Hf₆PtC₄ [C2/m]
functional: DFT (r2SCAN)
formation energy: -0.74 eV atom⁻¹